Crystal & Symmetry & Case & Theory & Remark & Result \\
\hline
SiO$_2$ (amorphous, Si-CH$_3$ coverage 4.1 nm⁻²) & - & etch step (*O)3Si(CH3) + H2O(g) → (*O)2Si(CH3)(OH) + *OH (H2O breaking the Si-O back bond), at the silicon atom originally bound to oxygen at 1.62, 1.64 and 1.67 Å and to carbon at 1.85 Å, with the 1.62 Å bond being cleaved, 1.45 nm² slab model & RPBE//r²SCAN+rVV10 & r2SCAN+rVV10 missed its lab check on barriers; may include the release of crowding strain; one patch of a glass that a learned potential made; one site of one small amorphous model & activation barrier relative to the adsorbed reactants 1.57 eV; transition-state energy relative to the separated reactants 1.51 eV; reverse barrier height 1.04 eV \\
hydrolysis of the Ge-Ge bond in GeH(GeH$_3$)F-GeH$_3$ (a cluster model of germanium) in aqueous solution & - & model with 3 extra explicit waters, reacting associatively in pure water & r²SCAN-D4/SMD//B3LYP-D4 & this method missed its lab check; ωB97M-V's barriers for Ge and SiGe are far above those from measured etch rates & largest free energy barrier at 25 °C measured from the reactants or any preceding minimum 130.2 kJ/mol; per-bond log10 TST rate (rate in s⁻¹) in water alone at T = 25 °C -10.0 \\
bromellite (BeO) & - & As-for-Be substitution (As$_\text{Be}$) & DD-RSH-CAM & an unsure finite-size correction; the host's gap may be too wide & (3-/5-) thermodynamic transition level above the valence band edge 10.07 eV; (3-/5-) thermodynamic transition level below the conduction band edge 1.60 eV \\
hydroxylated MgO(111), with 13.1 bridging OH per nm² & - & band of the bend of OH bonded to three Mg (the higher in wavenumber of 2 such; 4 modes per cell) at the reacting site after the step O-H* + HfCl4 → O-HfCl3* + HCl, 0.9 nm² supercell & GGA-PBEsol & not checked against measurements; the product may have lower forms & out-of-plane IR intensity per cell 24 km/mol \\
amorphous InGaZnO4 of low density (5.24 g/cm³) & - & O atom (bonded to 3 In and 1 Zn; 4.00 Å from the defect) at interstitial H (charge -1; as a hydroxyl; nearest metals In at 2.6 Å, In at 2.6 Å, Ga at 2.7 Å, Ga at 2.8 Å and In at 2.8 Å) & r²SCAN & not checked against measurements; a learned potential made the glass; metals trap two of the electrons, and in HSE06 such forms are almost never as stable as charge +1; without the cell's charged background, about 0.2 eV higher per unit of positive charge; with the core hole its sign may differ & initial-state O 1s core-level binding energy shift relative to the O average in the defect-free film 0.33 eV; initial-state O 1s core-level binding energy shift relative to the same atom in the defect-free structure -0.13 eV \\
amorphous HfO2 with 6.7 OH per nm² & - & C atom (bonded to 2 H, C and S) of intact adsorbed BuSH, coverage 0.84 per nm² & HSE06 ΔSCF on r²SCAN+rVV10 geometries & not checked against measurements; one small patch, and a learned potential made the glass & core-level C 1s binding-energy shift (relative to C bonded to 2 H, C and S in gaseous BuSH) -1.03 eV \\
clean m-ZrO$_2$($\bar{1}$11) & - & etch step *ZrBr + HBr(g) → *ZrBr-Br + H (on 1 O) (HBr splitting its H-Br bond; once the site has reacted with 1 HBr), surface unit cell of 1.33 nm² & ωB97M-V//r²SCAN+rVV10 & not checked against measurements; a barrierless path may exist; a higher saddle may lie on the way; the saddle covers only a later part of the step & forward barrier measured from an intermediate 0.30 eV; transition-state energy relative to the separated reactants -0.39 eV \\
amorphous multicomponent oxide with In, Ga and Zn cations in a mole ratio of 1:1:4 & - & O atom (bonded to 1 Ga and 3 Zn; 2.84 Å from the defect) at an O vacancy (charge 0; the missing O was bonded to 1 In and 3 Zn; nearest metals Zn at 1.5 Å, Zn at 1.7 Å, Zn at 1.8 Å, In at 2.3 Å and Zn at 3.3 Å) & r²SCAN & such values missed their lab check; a learned potential made the glass & ¹⁷O quadrupole coupling constant (C_Q) -2.80 MHz; quadrupolar asymmetry parameter η$_Q$ 0.88 \\
MoSi2 & I4/mmm & free-standing 1.81 nm thick (110) film, 8 atomic layers, with 5.6 H atoms/nm² adsorbed in an ordered layer on the top face, 300 K, current along [1-1-1] & RPBE on rescaled r²SCAN geometries & not checked against measurements & width-normalized ballistic conductance at ΔE$_F$ = -0.2 eV 8.26 G₀/nm; width-normalized ballistic conductance at ΔE$_F$ = -0.1 eV 6.41 G₀/nm; width-normalized ballistic conductance at ΔE$_F$ = +0.1 eV 5.98 G₀/nm; width-normalized ballistic conductance at ΔE$_F$ = +0.2 eV 6.16 G₀/nm \\
substitutional Cl on the O site in amorphous In-Zn-O (In:Zn = 1:2) & - & 4-fold O site, pre-defect distances 1.95/2.03 Å to Zn and 2.12/2.51 Å to In & r²SCAN & a learned potential made the glass; not checked against measurements; one site in one model & ΔE$_{rxn}$ of O vacancy filling (½Cl$_2$ reference, charge 0 → +1, E$_F$ = E$_C$, negative when favored) -2.89 eV; ΔE$_{rxn}$ of O vacancy filling (½Cl$_2$ reference, charge +2 → +1, E$_F$ = E$_C$, negative when favored) -2.06 eV \\
Σ3 (22-1)/(001)[1-10] asymmetric tilt grain boundary in rock-salt TiN & - & - & PBEsol + Landauer transport & the same calculation in r2SCAN missed its lab check on pure metals' clean boundaries & area-normalized resistance 1.58 fΩ m²; ⟨R⟩ for electrons impinging from the (22$\bar{1}$) grain 68.1 %; ⟨R⟩ for electrons impinging from the (001) grain 62.9 %; Landauer conductance divided by cross-sectional area 0.4156 ×10¹⁵ S/m² \\
MeSO3H adsorbed on hydroxylated α-Al2O3(0001), with 15.3 bridging OH per nm² & - & non-dissociative adsorption, θ = 0.73 nm⁻² & r²SCAN+rVV10 & not checked against measurements; at best metastable, as a reacted form is lower in r2SCAN+rVV10 & adsorbate binding energy E$_b$ (more negative = stronger binding) -0.67 eV \\
bond scission of adsorbed RuI$_3$ that gives RuI$_2$* and I* on ruthenium (0001) & - & - & harmonic transition-state theory on optB88-vdW//rev-vdW-DF2 & the same calculation in rev-vdW-DF2 missed its lab check on barriers & log10(k$_f$/s⁻¹) at 200 °C 11.3; log10(k$_f$/s⁻¹) at 300 °C 11.5; log10(k$_f$/s⁻¹) at 400 °C 11.6; log10 of the reverse reaction rate per site in s⁻¹ at unit coverages and 300 °C 9.0 \\
C$_2$H$_5$ adsorbate on Mo(111) & - & - & optB88-vdW//rev-vdW-DF2 & the same calculation in rev-vdW-DF2 missed its lab check & formation energy referenced to gas-phase CH$_4$ and H$_2$ 0.62 eV \\
Co(0001), with a full layer of H in fcc hollows & - & band of the in-plane vibration of H bonded to three Co (mixed with the up-and-down vibration of H bonded to three Co; the highest in wavenumber of 4 such; 6 modes per cell), 0.8 nm² supercell & r²SCAN+rVV10 & not checked against measurements & out-of-plane IR intensity per cell 0.0 km/mol \\
heavily doped β-Ga$_2$O$_3$ (C2/m) in which Si occupies 1.67% of the Ga positions (N_Si = 6.3×10²⁰ cm⁻³) & - & neutral dopant in a periodic supercell, site coordinated by 4 O, undoped r2SCAN lattice parameters, without SOC & LAK on r²SCAN geometries & not checked against measurements & Fermi level position above the conduction band edge of the undoped host in the rigid-band approximation (RBA) at the same electron count 0.820 eV; rigid-band DOS at E$_F$ of the host at the same n-type carrier concentration 1.4e+21 per eV per cm³ \\